First-principles data

[r2SCAN+rVV10] Hf₂Si₂O₅N₂ glass, one H2 molecule, at one cell's bottleneck, in a ring of 3 Hf, 4 Si, 3 N and 4 O atoms, centred 1.86 Å from the nearest atom of the undisturbed glass, closest contact H to O 2.13 Å, at the transition state (remark: a learned potential made the glass): highest harmonic eigenfrequency of the guest with the glass immobilised = 4420 cm⁻¹, 2nd highest harmonic frequency of the guest (host atoms fixed) = 840 cm⁻¹, 3rd highest harmonic normal-mode frequency of the gas species with the glass network fixed = 580 cm⁻¹, ω_harm of the guest (4th highest mode, fixed host) = 380 cm⁻¹, ω_harm of the guest (5th highest mode, fixed host) = 330 cm⁻¹
[r2SCAN+rVV10] amorphous GeSe2, one CH4 molecule, at one cell's lowest site, centred 3.43 Å from the nearest atom of the undisturbed glass, closest contact H to Se 2.87 Å, at rest (remark: a learned potential made the glass): ω_harm of the guest (7th highest mode, fixed host) = 1310 cm⁻¹, ω_harm of the guest (8th highest mode, fixed host) = 1300 cm⁻¹, ω_harm of the guest (9th highest mode, fixed host) = 1300 cm⁻¹, ω_harm of the guest (10th highest mode, fixed host) = 220 cm⁻¹, ω_harm of the guest (11th highest mode, fixed host) = 210 cm⁻¹, ω_harm of the guest (12th highest mode, fixed host) = 180 cm⁻¹
[r2SCAN+rVV10] In₂O₃ glass, one H2O molecule, most stable site in a single supercell, center 2.3 Å from the nearest unperturbed host atom, shortest guest–host distance d(H–O) = 1.50 Å, static (remark: a learned potential made the glass; for the intact gas, which may also react with the glass; the energy may include a settling of the glass): ω_harm of the guest (7th highest mode, fixed host) = 480 cm⁻¹, ω_harm of the guest (8th highest mode, fixed host) = 290 cm⁻¹, ω_harm of the guest (9th highest mode, fixed host) = 220 cm⁻¹
[r2SCAN+rVV10] borosilicate glass with an atomic ratio B:Si = 4:15 (modeled as Si₃₀B₈O₇₂), one CO2 molecule, at one cell's bottleneck, in a ring of 8 Si, 2 B and 10 O atoms, centred 1.78 Å from the nearest atom of the undisturbed glass, closest contact C to O 2.39 Å, at the transition state (remark: the glass is a bond-switching model): ω_harm of the guest (7th highest mode, fixed host) = 130 cm⁻¹, ω_harm of the guest (8th highest mode, fixed host) = 120 cm⁻¹
[r2SCAN+rVV10] TiSi₂O₆ glass, one Cl2 molecule, at one cell's bottleneck, in a ring of 7 Si and 7 O atoms, centred 1.69 Å from the nearest atom of the undisturbed glass, closest contact Cl to O 2.75 Å, at the transition state (remark: a learned potential made the glass; for the intact gas, which may also react with the glass): highest harmonic eigenfrequency of the guest with the glass immobilised = 520 cm⁻¹, 2nd highest harmonic frequency of the guest (host atoms fixed) = 240 cm⁻¹, 3rd highest harmonic normal-mode frequency of the gas species with the glass network fixed = 210 cm⁻¹, ω_harm of the guest (4th highest mode, fixed host) = 200 cm⁻¹, ω_harm of the guest (5th highest mode, fixed host) = 180 cm⁻¹
[r2SCAN+rVV10] GeSe glass, one Ar atom, most stable site in a single supercell, center 2.19 Å from the nearest unperturbed host atom, shortest guest–host distance d(Ar–Se) = 3.14 Å, static (remark: a learned potential made the glass; bonds of the glass change): highest harmonic eigenfrequency of the guest with the glass immobilised = 150 cm⁻¹, 2nd highest harmonic frequency of the guest (host atoms fixed) = 100 cm⁻¹, 3rd highest harmonic normal-mode frequency of the gas species with the glass network fixed = 70 cm⁻¹
[r2SCAN+rVV10] MgAl₂O₄ glass, one Ar atom, at one cell's bottleneck, in a ring of 4 Al, 1 Mg and 5 O atoms, centred 1.57 Å from the nearest atom of the undisturbed glass, closest contact Ar to O 2.48 Å, at the transition state (remark: a learned potential made the glass; bonds of the glass change; a lower path may be missing): highest harmonic eigenfrequency of the guest with the glass immobilised = 320 cm⁻¹, 2nd highest harmonic frequency of the guest (host atoms fixed) = 230 cm⁻¹
[r2SCAN+rVV10] GeO₂ glass, one NH3 molecule, at one cell's bottleneck, in a ring of 11 Ge and 11 O atoms, centred 1.67 Å from the nearest atom of the undisturbed glass, closest contact H to O 2.16 Å, at the transition state (remark: a learned potential made the glass; a lower path may be missing): ω_harm of the guest (7th highest mode, fixed host) = 440 cm⁻¹, ω_harm of the guest (8th highest mode, fixed host) = 400 cm⁻¹, ω_harm of the guest (9th highest mode, fixed host) = 260 cm⁻¹, ω_harm of the guest (10th highest mode, fixed host) = 180 cm⁻¹, ω_harm of the guest (11th highest mode, fixed host) = 160 cm⁻¹
[r2SCAN+rVV10] HfAl₂O₅ glass, one Kr atom, most stable site in a single supercell, center 0.84 Å from the nearest unperturbed host atom, shortest guest–host distance d(Kr–O) = 2.70 Å, static (remark: a learned potential made the glass; bonds of the glass change): highest harmonic eigenfrequency of the guest with the glass immobilised = 180 cm⁻¹, 2nd highest harmonic frequency of the guest (host atoms fixed) = 140 cm⁻¹, 3rd highest harmonic normal-mode frequency of the gas species with the glass network fixed = 80 cm⁻¹
[r2SCAN+rVV10] a-SiBCN containing 8 at.% H (Si₂₈B₂₄N₅₄C₈H₁₀ cell), one NO molecule, most stable site in a single supercell, center 3.01 Å from the nearest unperturbed host atom, shortest guest–host distance d(N–H) = 2.44 Å, static (remark: the glass is a bond-switching model; the search can miss sites where the gas takes an electron or reacts; for the intact gas, which may also react with the glass): highest harmonic eigenfrequency of the guest with the glass immobilised = 1990 cm⁻¹, 2nd highest harmonic frequency of the guest (host atoms fixed) = 150 cm⁻¹, 3rd highest harmonic normal-mode frequency of the gas species with the glass network fixed = 130 cm⁻¹, ω_harm of the guest (4th highest mode, fixed host) = 100 cm⁻¹, ω_harm of the guest (5th highest mode, fixed host) = 90 cm⁻¹, ω_harm of the guest (6th highest mode, fixed host) = 70 cm⁻¹
[r2SCAN+rVV10] SiO₂ glass with six Si atoms per OH group (represented by Si₃₆O₇₅H₆), one NH3 molecule, saddle point at a single cell's diffusion bottleneck, whose center is 2.04 Å from the closest atom of the guest-free glass, closest contact d(H–O) = 2.18 Å (remark: the glass is a bond-switching model; one of the path's saddles is unconfirmed, so the barrier may be too low; a lower path may be missing): ω_harm of the guest (7th highest mode, fixed host) = 350 cm⁻¹, ω_harm of the guest (8th highest mode, fixed host) = 260 cm⁻¹, ω_harm of the guest (9th highest mode, fixed host) = 170 cm⁻¹, ω_harm of the guest (10th highest mode, fixed host) = 130 cm⁻¹
[r2SCAN+rVV10] Sc₂O₃ glass, one H2 molecule, at one cell's bottleneck, in a ring of 3 Sc and 3 O atoms, centred 1.83 Å from the nearest atom of the undisturbed glass, closest contact H to O 1.87 Å, at the transition state (remark: a learned potential made the glass; bonds of the glass change; for the intact gas, which may also react with the glass): highest harmonic eigenfrequency of the guest with the glass immobilised = 4220 cm⁻¹, 2nd highest harmonic frequency of the guest (host atoms fixed) = 1120 cm⁻¹, 3rd highest harmonic normal-mode frequency of the gas species with the glass network fixed = 980 cm⁻¹, ω_harm of the guest (4th highest mode, fixed host) = 850 cm⁻¹, ω_harm of the guest (5th highest mode, fixed host) = 540 cm⁻¹